Calculations on the reaction of adsorbed H2 with adsorbed F to form adsorbed HF and adsorbed H on rhodium (111) with r2SCAN+rVV10//rev-vdW-DF2 (remark: not checked against measurements; the slab's lower magnetic state isn't used) yield a reaction energy with each species adsorbed separately of -0.15 eV.